DFT results

compound	space group	method	result
Hf<sub>2</sub>InV	P4/mmm	revTPSS	reflectance at 589 nm 51.23 %; refractive index at 589 nm 4.340; extinction coefficient at 589 nm 2.660; refractive index at 193 nm 1.125; extinction coefficient at 193 nm 2.050
Bi3Sb2Te2	C2/m	BEEF-vdW	energy of formation -0.04 eV per atom